crystal & space group & theory & formation energy per atom [eV per atom] \\
\hline
Cs5Y6CuSe12 & P-62m & r2SCAN+rVV10 & -1.91 \\
As3In4RbS2 & #115 & r2SCAN+rVV10 & -0.64 \\